{"compound": "Sr2MgGe2O7 melilite", "method": "GW (G₀W₀@r²SCAN)", "theoretical band gap [eV]": 6.62}
{"compound": "rhombohedral RbBiO3", "space_group": "R-3", "system": "ISPIN = 1", "method": "r²SCAN", "density [g/cm³]": 6.19, "cohesive energy [eV/atom]": 3.57}
{"compound": "Fe3CoGe4", "space_group": "R3", "method": "r²SCAN", "density [g/cm³]": 8.47, "energy above competing phases [meV/atom]": 161, "cohesive energy [eV/atom]": 4.20, "states at Fermi level [per eV per atom]": 0.38}
{"compound": "Sr2NiH5", "space_group": "Pmn21", "method": "r²SCAN", "density [g/cm³]": 3.84, "cohesive energy [eV/atom]": 3.03}
{"compound": "orthorhombic SrAl2S4", "space_group": "Cccm", "method": "r²SCAN", "net magnetic moment [μB/atom]": 0.00}
{"compound": "monoclinic YBiSe3", "space_group": "P21/m", "method": "r²SCAN+rVV10", "density [g/cm³]": 6.13, "cohesive energy [eV/atom]": 4.28}
{"compound": "CuAu-type NbIr", "experiment": "Young's modulus = 268 GPa (L1_0)", "method": "r²SCAN", "shear modulus [GPa]": 109, "Young's modulus [GPa]": 290}
{"compound": "B-type Nd2O3", "experiment": "Nd2O3 (P-3m1): density = 7.24 g/cm³ (293 K)", "method": "r²SCAN", "density [g/cm³]": 7.08}
{"compound": "LiRuO2", "space_group": "Pnnm", "method": "r²SCAN", "formation energy [eV/atom]": -1.42}
{"compound": "monoclinic CoIBr", "space_group": "Cc", "method": "r²SCAN+U", "density [g/cm³]": 4.18, "energy above competing phases [meV/atom]": 4}
{"compound": "tetragonal Rb2MnClF4", "space_group": "P4/mmm", "method": "HSE06", "net magnetic moment [μB/atom]": 0.00}
{"compound": "tetragonal Pt3Ga", "space_group": "I-4", "method": "r²SCAN", "density [g/cm³]": 17.80, "energy above competing phases [meV/atom]": 146, "cohesive energy [eV/atom]": 5.30, "states at Fermi level [per eV per atom]": 0.44}
{"compound": "monoclinic LiAgO2", "space_group": "C2/m", "method": "HSE06", "theoretical band gap [eV]": 1.99}
{"compound": "orthorhombic KInAt4", "space_group": "I222", "method": "r²SCAN", "density [g/cm³]": 5.35, "energy above competing phases [meV/atom]": -30}
{"compound": "orthorhombic LiMn2O4", "space_group": "Imma", "method": "r²SCAN", "largest atomic moment [μB]": 3.23, "magnetisation [T]": 0.00, "lead of parallel spins over the best other order [meV per magnetic atom]": -32}
{"compound": "trigonal MnRuF7", "space_group": "P3m1", "method": "r²SCAN+U", "density [g/cm³]": 3.39, "energy above competing phases [meV/atom]": 57}
{"compound": "tetragonal PtBi2", "space_group": "I4/mmm", "experiment": "PtBi2 (pyrite, Pa-3): density = 13.526 g/cm³ (298 K)", "method": "PBE", "density [g/cm³]": 13.17, "energy above competing phases [meV/atom]": 129, "cohesive energy [eV/atom]": 3.65, "states at Fermi level [per eV per atom]": 0.50}
{"compound": "orthorhombic BaEuSn2O6", "space_group": "Cmmm", "method": "r²SCAN", "remark": "the magnetic order is undecided", "largest atomic moment [μB]": 6.73, "magnetisation [T]": 0.58, "size of the spin polarisation at Fermi level [%]": 93, "lead of parallel spins over the best other order [meV per magnetic atom]": 1}
{"compound": "B82 Ni2In", "method": "r²SCAN", "theoretical band gap [eV]": 0.00}
{"compound": "hexagonal CaAgBi", "space_group": "P63mc", "method": "HSE06+D3", "formation energy [eV/atom]": -0.70}
{"compound": "orthorhombic SrCuScSe3", "space_group": "Cmcm", "method": "HSE06", "formation energy [eV/atom]": -1.67}
{"compound": "CsCl-type LaIn", "space_group": "Pm-3m", "method": "PBE", "volume [Å³/atom]": 31.1}
{"compound": "cubic Cs2Ra2Pt3", "space_group": "I213", "method": "HSE06", "theoretical band gap [eV]": 1.42}
{"compound": "monoclinic Li5Ni8Al5O18", "space_group": "Pm", "method": "r²SCAN+U", "net magnetic moment [μB/atom]": 0.00}
{"compound": "rhombohedral NaMnVO4", "space_group": "R-3", "method": "r²SCAN+U", "largest atomic moment [μB]": 4.15, "magnetisation [T]": 0.00, "lead of parallel spins over the best other order [meV per magnetic atom]": -58.7}
{"compound": "orthorhombic SrNi4PtSi3", "space_group": "Cmcm", "method": "r²SCAN", "net magnetic moment [μB/atom]": 0.00}
{"compound": "rhombohedral ZrV4N5", "space_group": "R-3m", "method": "PBE", "density [g/cm³]": 6.43, "energy above competing phases [meV/atom]": 214, "cohesive energy [eV/atom]": 6.47, "states at Fermi level [per eV per atom]": 0.69}
{"compound": "hexagonal CaCdSi", "space_group": "P-62m", "method": "r²SCAN+rVV10", "net magnetic moment [μB/atom]": 0.00}
{"compound": "tetragonal Ra3CoO5", "space_group": "I4/mcm", "method": "r²SCAN+U", "volume [Å³/atom]": 18.6}
{"compound": "hexagonal ordered GaSe0.5S0.5", "space_group": "P63mc", "method": "r²SCAN", "net magnetic moment [μB/atom]": 0.00}
{"compound": "orthorhombic La2ZnNiO5", "space_group": "Ima2", "method": "r²SCAN+U", "theoretical band gap [eV]": 1.12}
{"compound": "orthorhombic Na2BeF4", "space_group": "Fddd", "method": "PBE", "formation energy [eV/atom]": -3.00}